DFT results

We ran PBEsol on HSE06 geometries on N on O's site next to Sr on Hf's site in HfZrO4 (Pc) (polar orthorhombic phase, Hf and Zr in alternate (001) planes, charge 0, spin 1/2, on the O site with 2 Hf and 1 Zr at a mean 2.11 Å, about C1 symmetry, nucleus: Zr with 6 O at 1.99 to 2.26 Å and 1 N at 2.19 Å, 2.19 Å from the atom with the most spin) (remark: the isotropic part lacks core polarization) and found that its axial hyperfine parameter b of ⁹¹Zr (defined by A∥ = a + 2b) is 0.51 MHz.
When Cd on Zr's site in monoclinic ZrO2 (P21/c) (charge -1, spin 1/2, about C1 symmetry, nucleus: Zr with 7 O at 2.06 to 2.29 Å, 2.15 Å from the atom with the most spin) is calculated with PBEsol on HSE06 geometries (remark: this charge is never the stable one; the isotropic part lacks core polarization), the axial hyperfine parameter b of ⁹¹Zr (defined by A∥ = a + 2b) is 0.41 MHz.